DFT results

tetragonal PdPt₆Fe [P4/mmm]; r2SCAN-L; magnetic moment per atom: 0.60 μ_B/atom
rhombohedral Al₃B₂P₃As₂ [R3m]; DFT-r2SCAN (remark: doubtful); conduction-band effective mass: 0.38 m_e
orthorhombic Ru₄Nb₄CN₃ [Pmm2]; r2SCAN+rVV10; N(E) within ~0.4 eV of E_F: 0.592 states/eV per atom; relative energy E_rel (reference: I4mm ordering): -3.427 meV atom⁻¹
orthorhombic SnMg₃Ag₂Zr₂ [Fmmm]; HISS; theoretical band-gap energy: 0.00 eV
orthorhombic Y₄AsSb₂Se [Imma], Imma-type order, 62% pairs of dissimilar atoms; PET-OMat-S (machine-learned potential); G_H: 39.23 GPa; polycrystalline Young's modulus (Hill): 98.01 GPa; Γ-point frequency of the computational cell's topmost phonon branch: 194.1 cm⁻¹; relative energy E_rel (reference: P2/m ordering): 19.78 meV atom⁻¹; Poisson's ratio from the Hill-averaged bulk and shear moduli: 0.249; longitudinal wave speed c_L in a polycrystal: 4.519 km/s
trigonal Hf₂ZrSe₆ [P-31m]; HSE06+D3(BJ); theoretical minimum vertical band gap: 1.978 eV
trigonal Sc₄Sb₂GeP [P-3m1]; DFT-PBEsol (remark: without LO-TO splitting); ω_max(Γ): 314 cm⁻¹
rhombohedral Mn₃TaHf₂ [R-3m]; optB86b-vdW; magnetic moment per atom: 0.31 μ_B/atom